DFT results

Crystal & Space group & Case & Method & Remark & Result & measured \\
\hline
ZrVSi & No. 129 & - & PBEsol & - & magnetic moment 0.0 μB per atom & - \\
Zr36Ge18N19 & P-6m2 & no spin & r2SCAN & - & volume 16 Å³ per atom & - \\
Cu$_{2}$CdSiTeSe$_{3}$ & No. 8 & - & r2SCAN & - & volume 24 Å³ per atom & - \\
PrAuSb$_{2}$ & No. 129 & - & r2SCAN+rVV10 & - & formation energy -0.8 eV per atom & - \\
ordered Sr$_{0.75}$Ca$_{0.25}$Mg$_{2}$P$_{2}$O$_{8}$ & No. 147 & - & PBE0 & - & volume 14 Å³ per atom & - \\
LaBiO3 & R3c & Co on Bi's site & the study of a defect (r2SCAN, against HSE06's band edges) & - & defect's formation energy in mid-gap, under the growth that favours it 1.46 eV & - \\
ZnMnB$_{4}$C$_{16}$N$_{16}$ & No. 164 & - & r2SCAN+rVV10 & - & density 1.67 g/cm³; energy above competing phases 554 meV/atom; cohesive energy 5.87 eV/atom & - \\
Sr$_{5}$Bi$_{3}$O & No. 140 & - & r2SCAN+rVV10 & - & formation energy -1.6 eV per atom & - \\
Sr2DyTaO6 & P21/c & - & HSE06 & 4f levels left out & calculated least direct gap 5.54 eV & - \\
HfRh$_{3}$B(100) surface & No. 221 & - & PBEsol & - & work function 3.8 eV & - \\
Ag$_{2}$ZnSiTe$_{4}$ & No. 82 & - & an optimally tuned hybrid with spin-orbit coupling & - & calculated band gap 1.6 eV & - \\
MnPt$_{4}$Zn$_{3}$ & No. 123 & - & r2SCAN & - & formation energy -0.7 eV per atom & - \\
MnGe$_{2}$Se$_{4}$ & No. 166 & - & r2SCAN & - & formation energy -0.4 eV per atom & - \\
LiSr$_{2}$ReN$_{4}$ & No. 11 & - & r2SCAN+rVV10, without spin-orbit coupling, averaged at 300 K, over all directions & - & mean hole mass 1.98 mₑ & - \\
Cu$_{2}$MgSiSe$_{3}$S & No. 8 & - & r2SCAN+rVV10 & - & density 4.48 g/cm³; energy above competing phases 25 meV/atom; cohesive energy 3.93 eV/atom & - \\
AuTh$_{4}$Se$_{3}$ & No. 139 & - & r2SCAN+rVV10 & - & shear modulus 42 GPa; Young's modulus 111 GPa & - \\
CuPtAsSe2 & P2/c & - & r2SCAN+rVV10 & - & formation energy 0.0 eV per atom & - \\
ThOSe & No. 129 & - & r2SCAN & - & formation energy -3.2 eV per atom & - \\
zinc-blende MgSe & - & - & HSE06 & - & calculated band gap 3.6 eV & band gap 4.05 eV (zinc blende, 300 K) \\
AuSeO$_{3}$(010) surface & No. 2 & - & r2SCAN & - & ionization energy 6.3 eV & - \\
Ba$_{3}$Y$_{2}$O$_{6}$ & No. 64 & - & r2SCAN+rVV10 & - & magnetic moment 0.0 μB per atom & - \\
Ba$_{2}$CuSi & No. 160 & - & r2SCAN & - & bulk modulus 13 GPa & - \\
Mn$_{3}$Co$_{4}$Al & No. 229 & - & r2SCAN & - & magnetic moment 1.5 μB per atom & - \\
Zr$_{3}$N$_{2}$ & No. 71 & - & r2SCAN & - & magnetic moment 0.0 μB per atom & - \\